DFT results

According to LAK with a full core hole on r2SCAN geometries, an O atom (neighbours Ga at 1.88 Å (which has 4 O), Ga at 1.91 Å (4 O), Zn at 2.06 Å (4 O), Zn at 2.40 Å (4 O); 2.29 Å from the defect) at an O vacancy (charge 0; the missing O was bonded to 1 In, 1 Ga and 1 Zn; nearest metals Zn at 2.2 Å, In at 2.2 Å, Ga at 2.6 Å, Zn at 3.2 Å and Zn at 3.3 Å) in low-density amorphous InGaZnO₄ (5.53 g/cm³) (1 eV broadening, energies calibrated against the measured ZnO peak) (remark: such values missed their lab check; a learned potential made the glass; it may ionize in a larger cell) has an O K-edge absorption threshold (taken at a cross-section of 0.25 Mb) of 532.63 eV, an intensity-weighted mean energy of the O K-edge absorption (528–548 eV) of 538.28 eV, an O K-edge XAS peak position (1st of 2 peaks) of 534.3 eV and an O K-edge NEXAFS peak energy (2nd peak out of 2) of 546.2 eV.
According to LAK with a full core hole on r2SCAN geometries, an O atom (of a hydroxyl; neighbours Zn at 1.96 Å (which has 4 O), In at 2.21 Å (6 O), In at 2.39 Å (6 O); H at 1.009 Å; 1.01 Å from the defect) at interstitial H (charge +1; as a hydroxyl; nearest metals Zn at 2.4 Å, In at 2.6 Å, In at 2.7 Å, In at 2.8 Å and Zn at 2.8 Å) in amorphous In-Zn oxide (In:Zn = 5:1) (1 eV broadening, energy scale calibrated to ZnO's measured peak) (remark: such values missed their lab check; a learned potential made the glass) has an O K-edge absorption threshold (taken at a cross-section of 0.25 Mb) of 533.32 eV, an intensity-weighted mean energy of the O K-edge absorption (528–548 eV) of 539.34 eV and an E_peak of the O K-edge absorption (single peak) of 538.9 eV.
At the r2SCAN with a full core hole level, an O atom (neighbours Ga at 1.83 Å (which has 4 O), Ga at 1.88 Å (4 O), Ga at 2.14 Å (5 O)) in amorphous In-Ga oxide (In:Ga = 1:5) (defect-free, quenched sample 2, 1 eV broadening, energy scale calibrated to ZnO's measured peak) (remark: such values missed their lab check; a learned potential made the glass) shows an O K-edge absorption threshold (taken at a cross-section of 0.25 Mb) of 532.42 eV, an intensity-weighted mean energy of the O K-edge absorption (528–548 eV) of 538.55 eV, an O K-edge XAS peak position (1st of 2 peaks) of 534.8 eV and an O K-edge NEXAFS peak energy (2nd peak out of 2) of 538.9 eV.